With rev-vdW-DF2, we obtain for In2AlTe3 (space group C2/m) a heat of formation of -0.3 eV/atom.

Calculations on Ba2 Ni1 O6 Sb1 (space group I4/mmm) with DFT (r2SCAN) yield an a of 5.672 Å and a lattice parameter c of 8.023 Å.

With rVV10, we obtain for a freestanding sheet of ordered In₀.₈₇₅Ga₀.₁₂₅Se (space group Cm) (2 layers) a conduction-band effective mass of 0.14 m_0.

With DFT-PBEsol, we obtain for the (11-20) surface of BaAuO2 (space group R-3m) (8.4 Å film) a theoretical band gap of 0.0 eV.

Calculations on a (100) slab of Ge1 O8 Ti2 Zr1 (space group Cmm2) (9.7 Å film) with r2SCAN+rVV10 yield an electron affinity of 6.0 eV.

With hybrid DFT (HSE06), we obtain for a neutral Rh-on-Zn antisite in Ir1 Rh2 Zn1 (space group I-4m2) (32-atom cell) (remark: doubtful: the average over energy may be far from the value at the Fermi level itself, and can even change the other way) a density of electronic states g(E) within roughly 0.4 eV on either side of the Fermi level of 0.536 states/eV per atom.

With hybrid DFT (HSE06), we obtain for a (110) slab of Hf4 Mo1 Pd1 (space group P4/mmm) (9.4 Å film) a WF of 4.3 eV.

With vdW-DF3-opt1, we obtain for In1 Mg3 Pd3 (space group R-3m) a density of electronic states g(E) within roughly 0.4 eV on either side of the Fermi level of 0.358 states/eV per atom.

With DFT (r2SCAN), we obtain for Ni4AgPdSn8 (space group C2/m) a heat of formation of -0.2 eV/atom.

Calculations on a (100) slab of Ba3 Ga2 Pd2 (space group Immm) (10.9 Å film) with hybrid DFT (HSE06) (remark: doubtful: it includes the strain energy of another functional's geometry) yield a specific surface energy of 0.6 J m⁻².

Calculations on a (110) slab of Cd1 Sn3 Te4 (space group P4/mmm) (15.5 Å film) with DFT-PBEsol yield a specific surface energy of 0.3 J m⁻².

Calculations on a (101) slab of Al2 Co5 Ti3 (space group P4/mmm) (11.4 Å film) with BEEF-vdW yield a magnetic moment per atom of 0.2 μB per atom.

Calculations on a neutral Zn vacancy in Cu5 Pt2 Zn1 (space group Pbam) (32-atom cell) with DFT-PBEsol yield a density of electronic states g(E) within roughly 0.4 eV on either side of the Fermi level of 0.354 states/eV per atom.

Calculations on Cd substituting for Ga (site 2 of 3) in Ga2AlSb3 (space group Pmm2) (1 in 8) with DFT (r2SCAN) yield an a of 4.374 Å, a b of 13.02 Å, a lattice parameter c of 6.201 Å, a ⟨dNN⟩ (dopant site, 4-fold coordination) of 2.764 Å and a relative change in volume per atom of 1.346 %.

With DFT-PBEsol, we obtain for Br at the C position (4-fold site) in Al8 C3 N4 (space group R-3m) (1 in 9) a substitution energy E_sub of 2.7 eV.

With hybrid DFT (HSE06), we obtain for a (110) slab of Al1 As1 Ga1 Sb1 (space group Pmc2₁) (14.4 Å film) a specific surface energy of 0.5 J m⁻².

With PBEsol+DMFT, we obtain for Ta4NiPt3Si4 (space group P-43m) a largest long-lived d-shell local moment in the paramagnetic state of 0.055 μB, a largest unscreened (instantaneous) d-shell local moment of 1.028 μB and a quasiparticle mass enhancement 1/Z of 1.013.

With r2SCAN+SOC, we obtain for a (11-20) slab of Ag4 Ba1 Mg2 Zn1 (space group R-3m) (11.5 Å film) (remark: doubtful: it includes the strain energy of another functional's geometry) a specific surface energy of 0.7 J m⁻².

With DFT-PBEsol, we obtain for the (10-10) surface of Ni2CuIn2 (space group P-3m1) (10.7 Å film) a WF of 4.4 eV.

With hybrid DFT (HSE06), we obtain for Heusler FeCo₂Ge (space group Fm-3m) a density of electronic states g(E) within roughly 0.4 eV on either side of the Fermi level of 0.132 states/eV per atom, a spin polarization ratio near the Fermi energy of 78.37 % and a max. atomic spin moment ms of 3.309 μB.

Calculations on I at the S position (site 1 of 2) in ordered GeS₀.₂₅Se₀.₇₅ (space group Pm) (1 in 4) with r2SCAN+rVV10 yield a substitution energy E_sub of 1.2 eV.

Calculations on Al7 Cd1 Sr2 (space group P-4m2) with vdW-DF yield a density of electronic states g(E) within roughly 0.4 eV on either side of the Fermi level of 0.246 states/eV per atom.

With DFT-PBEsol, we obtain for N1 P3 Ru2 (space group Pm) an atomic volume of 13 Å3/atom.

With DFT (LDA), we obtain for Bi at the Ti position in ilmenite nickel titanium oxide (25% Bi) (remark: not the ground state) a total magnetic moment per cell of 7 μB and a max. atomic spin moment ms of 1.466 μB.

With r2SCAN+rVV10, we obtain for the (101) surface of Zr5AlPb2 (space group I4/mcm) (4.9 Å film) a theoretical band gap of 0.0 eV.

Calculations on a (100) slab of B3 N2 P1 (space group I-4m2) (5.5 Å film) with hybrid DFT (HSE06) yield a theoretical minimum direct energy gap of 2.418 eV.

With hybrid DFT (HSE06), we obtain for a (100) slab of Al4 As4 Ga1 Sb1 (space group I-4m2) (6.1 Å film) a theoretical band gap of 0.5 eV.

With PBEsol+DMFT, we obtain for Ba2 O9 Ti5 (space group P4/mmm) a largest long-lived d-shell local moment in the paramagnetic state of 0.251 μB and a largest unscreened (instantaneous) d-shell local moment of 1.443 μB.

With r2SCAN+SOC, we obtain for Ce at the Mo position (site 1 of 2) in molybdenum mononitride (space group P6₃/mmc) (1 in 16) a density of electronic states g(E) within roughly 0.4 eV on either side of the Fermi level of 0.388 states/eV per atom.

Calculations on the (100) surface of Pd8SbTe2 (space group C2/m) (21.4 Å film) with DFT (r2SCAN) yield a WF of 4.6 eV.

Calculations on a (11-20) slab of Ni1 Rh1 Ru4 (space group P3m1) (5.3 Å film) with DFT-PBEsol yield a magnetic moment per atom of 0.2 μB per atom.

With DFT (r2SCAN), we obtain for a (100) slab of Al1 Ga2 In2 Sb5 (space group I-4m2) (8.9 Å film) a specific surface energy of 0.5 J m⁻².